Simulation summary

With DFT (r2SCAN), we obtain for the orthorhombic AgHgVO4(201) surface (Pnma) a surface energy of 0.40 J/m^2.

With DFT (r2SCAN), we obtain for rhombohedral Mg3InTe4 (R-3m) a crystallographic density D_x of 5.30 g/cm³, an energy relative to the most stable decomposition products of 98 meV atom⁻¹, a cohesive energy E_c of 2.89 eV atom⁻¹ and a density of states at the Fermi energy of 0.23 per eV per atom.

Calculations on orthorhombic BaYHO2 (Imma) with HISS yield a computed bandgap energy E_g from HISS of 5.10 eV and a computed E_g^dir − E_g (HISS) of 0.61 eV.

Calculations on trigonal LiB6N4 (P-3) with DFT (r2SCAN) (remark: the magnetic order is undecided) yield a largest local moment of 0.02 μ_B, a volume magnetization μ_0M of 0.01 T and an absolute spin polarisation at the Fermi level of 59 %.